Computed values

According to DFT-PBEsol, orthorhombic Ti6TeS in No. 38 (ordering with Amm2 symmetry, 67% of pairs unlike) has a cell volume per atom of 16.3 Å^3/atom.